Computed values

orthorhombic ScSi (Cmcm), Sc-on-Si antisite by r²SCAN + dilute-defect thermodynamics (remark: not checked against measurements) → low-temperature effective formation energy at exact stoichiometry 4.20 eV
PtAl (P213), Pt on Al's site by r²SCAN + dilute-defect thermodynamics (remark: not checked against measurements) → low-temperature effective formation energy at exact stoichiometry 1.56 eV
orthorhombic PtSi (Pnma), Pt self-interstitial by RPBE + dilute-defect thermodynamics (remark: not checked against measurements; the crystal distorts easily, so it may depend on the cell; may depend on the cell's size) → low-temperature effective formation energy at exact stoichiometry 2.67 eV
WSi2 (I4/mmm), W on Si's site by RPBE + dilute-defect thermodynamics (remark: not checked against measurements) → low-temperature effective formation energy at exact stoichiometry 4.67 eV
orthorhombic Si2Ti (Cmcm), Si-site vacancy, the 4c Si site whose nearest neighbor is Si at 2.51 Å by PBEsol + dilute-defect thermodynamics (remark: not checked against measurements) → low-temperature effective formation energy at exact stoichiometry 1.19 eV
cubic Al3Lu (Pm-3m), Al-on-Lu antisite by r²SCAN + dilute-defect thermodynamics (remark: not checked against measurements) → low-temperature effective formation energy at exact stoichiometry 1.73 eV
cubic Mo3Si (Pm-3n), Si-site vacancy by PBEsol + dilute-defect thermodynamics (remark: not checked against measurements) → low-temperature effective formation energy at exact stoichiometry 3.02 eV
orthorhombic SiTi (Pnma), Ti-on-Si antisite by PBEsol + dilute-defect thermodynamics (remark: not checked against measurements; it's magnetic in only some functionals) → low-temperature effective formation energy at exact stoichiometry 3.33 eV